First-principles data

With PET-MAD-S 1.6 (machine-learned potential), we obtain for Cu2BeSiS4 [I-42m] ((100)-plane biaxial strain: +3%) an average volume per atom of 17 A^3/atom.
With MACE-MPA-0 (machine-learned potential), we obtain for NiPtCoMn [Pmmm] ((001)-plane biaxial strain: -1.5%) an average volume per atom of 13 A^3/atom.